PBEsol on HSE06 geometries run on β-Si3N4, Ge_N center, charge -2, spin 1/2, on the N site with 3 Si at a mean 1.74 Å, about Cs symmetry, nucleus: Si with 4 N at 1.67 to 1.74 Å, 3.05 Å from the atom with the most spin, mean of 2 alike (remark: this charge is never the stable one; the isotropic part lacks core polarization) finished: isotropic hyperfine interaction with the ²⁹Si nucleus = -115 MHz, axial component b of the ²⁹Si hyperfine tensor (A∥ = a + 2b) = -5.71 MHz
transition-state theory on rev-vdW-DF2//r2SCAN+rVV10 run on clean (110) facet of W, reaction Mo(NtBu)2(NMe2)2 → Mo(NtBu)2(NMe2)* + NMe2* (Mo(NtBu)2(NMe2)2 = bis(tert-butylimido)bis(dimethylamido)molybdenum) at a full inhibitor layer of acetylacetone (enol) (bound by Hacac → C5H7O2* + ½ H2; 2.7 per nm²), less one molecule per cell,, 1.48 nm² cell, gas at 10 Pa (remark: not checked against measurements; a product has no bond to the surface, and might desorb; its electronic state is in doubt; with estimated vibrations) finished: base-10 logarithm of the reverse rate coefficient in s⁻¹ at 250 °C = 6.7
ωB97M-V//ωB97X-D3(BJ) run on gaseous ZnMe(iPr), name: isopropyl(methyl)zinc finished: positive-ion energy change on relaxing from the neutral's geometry = -0.56 eV
LAK on r2SCAN geometries run on low-density a-InGaZnO4 model with ρ = 5.53 g·cm⁻³, O atom (neighbours Ga at 1.91 Å (which has 5 O), In at 2.22 Å (5 O), In at 2.24 Å (5 O), In at 2.26 Å (5 O); 2.45 Å from the defect) at an O vacancy holding one H (charge +1; as H on metal; the missing O was bonded to 3 In and 1 Ga; nearest metals Ga at 1.9 Å, In at 2.5 Å, In at 2.5 Å, In at 2.6 Å and Ga at 3.3 Å) (remark: such values missed their lab check; a learned potential made the glass; the sign means little, as η is near 1) finished: ¹⁷O NMR quadrupolar coupling parameter C_Q = 1.06 MHz, EFG tensor asymmetry = 0.86
DLPNO-CCSD(T)/CBS//B3LYP-D4 plus ωB97M-V/SMD solvation run on aqueous cleavage of the Si-H bond of Si(SiH3)3-H (a cluster model of silicon) by two HF, 3 further explicit waters, etchant at 1 mol/L, its parts already together, direct path with no adduct (remark: this method missed its lab check) finished: ΔG_RC relative to isolated reactants (T = 25 °C) = 36.8 kJ/mol, Gibbs free energy of activation for Si–F bond formation, Si–H bond cleavage and 5 H transfers at 25 °C relative to the separated reactants = 118.0 kJ/mol, G(product complex) − G(separated reactants) at 25 °C = -14.5 kJ/mol
DFT-HSE06 run on monoclinic ZrO2 (P21/c), Te on O's site, in its lowest form at each charge (remark: not checked against measurements) finished: (+2/0) charge transition level above the VBM at -1.5% hydrostatic volume change = 2.949 eV, (+2/0) charge transition level above the VBM at +1.5% hydrostatic volume change = 3.056 eV, thermodynamic transition level ε(+2/0) relative to the valence band maximum under -2% biaxial strain in the (001) plane = 3.244 eV, thermodynamic transition level ε(+2/0) relative to the valence band maximum under +2% biaxial strain in the (001) plane = 2.854 eV, defect level E(+2/0) − E_v, uniaxially stressed along [100] to -1% strain = 2.973 eV, defect level E(+2/0) − E_v, uniaxially stressed along [100] to +1% strain = 3.033 eV
ωB97M-V//PBE0-D3(BJ) run on gas-phase reaction TaCl4(SH) → TaCl4 + SH (remark: not checked against measurements) finished: bond dissociation enthalpy, ΔH_298 = 265.0 kJ/mol, reaction free energy at 298 K and 1 bar = 218 kJ/mol, reaction free energy at 500 K and 1 bar = 186 kJ/mol, reaction free energy at 700 K and 1 bar = 155 kJ/mol
rev-vdW-DF2 with HSE06 band edges run on wurtzite InN (P63mc), Sn on In's site, with the pure elements as reservoirs (remark: an unsure finite-size correction; not checked against measurements) finished: formation energy with the Fermi level at midgap = -1.21 eV, ground-state defect charge for E_F − E_V = E_g/2 = 1 e
DFT-HSE06 run on cubic diamond (C), Ti_C center, charge -1, spin 1/2, about D2d symmetry, nucleus: C with 4 C at 1.54 to 1.56 Å, 2.96 Å from the atom with the most spin, mean of 4 alike finished: A(¹³C) principal value (smallest in magnitude) = -0.28 MHz, principal ¹³C hyperfine coupling constant of intermediate magnitude = -2.06 MHz, ¹³C hyperfine principal value A_zz (largest in magnitude) = -2.07 MHz, core-polarization correction to the ¹³C Fermi-contact hyperfine coupling = 0.15 MHz
DFT-PBEsol run on polar orthorhombic (Pca21) HfO2 with Ti on 6.25% of the cation sites, clamped to the polar phase's (001) plane at -2% biaxial strain, in its own lowest orientation, one quasi-random Hf30Ti2O64 cell (remark: not checked against measurements) finished: theoretical E_g (counting any defect levels) = 3.02 eV
optB88-vdW//r2SCAN+rVV10 run on bare Mo(110), reaction [C6H5O]* + MoCl5 → Cl* + [C6H5O]MoCl4* at a full inhibitor layer of phenol (bound by phenol → C6H5O* + ½ H2; 2.6 per nm²), 1.54 nm² cell (remark: not checked against measurements) finished: apparent activation energy relative to the separated reactants = -0.52 eV, ΔE_r for forming the adsorbed products from the non-interacting reactants = -0.57 eV
CCSD(T)//ωB97X-D3(BJ) run on gaseous WCp, name: (cyclopentadienyl)tungsten (remark: not checked against measurements; a ground state's spin is unsure) finished: anion VDE = 0.99 eV